compound & space group & functional & remark & result \\
\hline
Li$_{16}$TaNbP$_{8}$O & No. 146 & DFT (PBEsol) & - & lattice constant a 7.012 Å; unit cell dimension c 29.84 Å; theoretical density 2.543 g cm⁻³; average nearest-neighbor distance 2.335 Å; shortest Nb–X distance (X in the first shell) 2.355 Å; distance from niobium to the furthest atom in its first coordination sphere 2.365 Å \\
Bi$_{2}$Sb$_{2}$Se$_{3}$STe$_{2}$ & No. 160 & hybrid DFT (HSE06) & - & computed band-gap energy 0.8 eV \\
Mn2AuZn & P4/mmm & DFT (PBE) & not the ground state & DOS near E$_{F}$ (about ±0.2 eV) 0.609 states/eV per atom; average Fermi velocity 4.397 10⁵ m/s; spin polarization near E$_{F}$ -43.82 %; largest local magnetic moment (spin contribution) 3.673 μB \\
RuCoNi & No. 107 & DFT (PBE) & - & DOS near E$_{F}$ (about ±0.2 eV) 1.410 states/eV per atom; average Fermi velocity 3.017 10⁵ m/s; spin polarization near E$_{F}$ -3.84 %; largest local magnetic moment (spin contribution) 0.928 μB \\